DFT results

formula	symmetry	system	method	result
rhombohedral Ag3AlLaO12Ta3	R-3c	-	DFT-r2SCAN	calculated electronic band gap 2.6 eV
rhombohedral ordered ScHf0.75Zr0.25Fe4(10-11) surface	R3m	-	DFT-r2SCAN	surface energy γ 2.4 J/m²
PbLa7GaAl7O24	P1	(01-1) surface	DFT-r2SCAN	surface energy γ 1.6 J/m²
Ni2Zn3	I4/mmm	-	DFT-r2SCAN	magnetic moment 0.0 μB per atom